Computed values

compound	symmetry	case	functional	remark	result	measured
GeSi₃O₈	P-4, No. 81	-	PET-MAD-S 1.6 (machine-learned potential)	-	volume 15.1 Å3/atom	-
L12 Pt3In	Pm-3m	-	CHGNet 0.3.0 (machine-learned potential)	-	Voigt–Reuss–Hill shear modulus 19.58 GPa; Young's modulus (Voigt–Reuss–Hill average) 56.73 GPa; elastic constant C11 198.0 GPa; elastic constant C12 177.4 GPa; elastic constant C44 30.07 GPa; νH 0.449	-
ZnSiSe₃	Cm, No. 8	at 2 GPa	rVV10	-	volume 23.0 Å3/atom	-
Co₃LiC	Pm-3m, No. 221	-	PET-OMat-S (machine-learned potential)	-	volume 10.3 Å3/atom	-
molybdenum ditelluride	-	nanosheet	HSE06@PBE	-	calculated lowest direct bandgap 1.487 eV	-
AlIn₅Li₆	P3m1, No. 156	at 5 GPa	PBE	-	(V − V0)/V0 -10.15 %	-
NbHfC₂	P4/mmm, No. 123	-	revPBE	-	density of states N(E) averaged over approximately EF ± 0.2 eV 0.303 states/eV per atom	-
HfVTi2O8	Cmm2	-1% biaxial strain in the (100) plane	optB86b-vdW	doubtful	DOS spin polarization near EF 91.42 %	-
FeCo	P4/mmm, No. 123	on the lattice of CoPt	r2SCAN	-	density of states N(E) averaged over approximately EF ± 0.2 eV 0.937 states/eV per atom; mean Fermi speed 3.481 10⁵ m/s; DOS spin polarization near EF -69.55 %; largest on-site spin moment 3.074 μB	unstrained FeCo (CuZn type, Pm-3m): ordered moment 3 μB (for Fe, ordered state)
CdNiY₂Mg	Cmmm, No. 65	on the lattice of MgY2NiCu	LAK	-	density of states N(E) averaged over approximately EF ± 0.2 eV 0.843 states/eV per atom	-
CrW₂O₉	Cmmm, No. 65	-	PBE	-	density of states N(E) averaged over approximately EF ± 0.4 eV 0.234 states/eV per atom	-
wurtzite AlN	P63mc	+0.5% uniaxial strain along [0001]	PBE	-	hole effective mass (harmonic mean over directions) 0.666 m0	-